HfZrSnS6 (P3m1) (+1.5% biaxial strain in the (0001) plane) was studied in HSE06@PBE, where its theoretical direct gap Eg,dir equals 2.586 eV.